ZnSnSbAs (Cc) by DFT-HSE06 → calculated band gap 0.52 eV
Ni$_3$Pd (I4/mmm) by DFT-r2SCAN → volume per atom 11.7 Å³/atom
Sc$_3$Bi$_2$Te (C2/m) by r²SCAN+rVV10 → theoretical density 7.16 g/cm³, energy above the convex hull of competing phases 18 meV atom⁻¹, cohesive energy E$_c$ 4.37 eV per atom, DOS(E$_F$) 0.39 per eV per atom
monoclinic Li$_2$ZrO$_3$(10$\bar{1}$) by DFT-r2SCAN → ionization potential 5.35 eV
CrO(PO4) (P4/n) by r²SCAN+rVV10 → enthalpy of formation -2.15 eV per atom
HfZr$_2$Rh$_3$ (Cmcm) by r²SCAN+rVV10 → shear modulus G 30 GPa, Young's modulus (Y) 85 GPa
ScHf$_{36}$Si$_{17}$C$_{18}$ (P$\bar{6}$m2) by DFT-r2SCAN → calculated band gap 0.00 eV
Rb2HfSe3 (C2/c) by r²SCAN+rVV10 → enthalpy of formation -1.57 eV per atom
tetragonal TlInSe$_2$(100) by r²SCAN+rVV10 → γ$_{surf}$ 0.34 J/m2
La15Ni8O32 (Cm) by r²SCAN, with faces that a learned potential relaxed and DFT didn't → 5 nm particle formation energy from slabs optimized with a machine learning potential rather than DFT -2.745 eV per atom
ScMg$_2$Ag(331) (Fm$\bar{3}$m) by DFT-r2SCAN → γ$_{surf}$ 1.04 J/m2
Bi4TeS2 (R-3m) by rev-vdW-DF2 → net spin moment 0.00 Bohr magnetons per atom
ScSbSe$_3$ (P2$_1$/m) by DFT-HSE06 → calculated band gap 1.14 eV
ZrCr47C48 (P-62m) by DFT-r2SCAN → net spin moment 0.00 Bohr magnetons per atom
ordered inverse spinel Zn$_2$TiO$_4$ by derived from a search for surface states (r²SCAN) (remark: may differ on a face or cut of like energy) → surface band gap as a percentage of the bulk gap at the semi-local level 90 %
Sc4Sb3S (Cmmm) by r²SCAN+rVV10 → elongation of the crystal's equilibrium form 1.1, ECS flatness 1.003, proportion of the equilibrium particle surface occupied by the dominant facet type 69 %, area-averaged γ of the equilibrium crystal shape (ECS) 0.67 J/m2, formation energy ΔE$_f$ for a 5 nm crystallite -1.187 eV per atom, ECS sphericity 0.81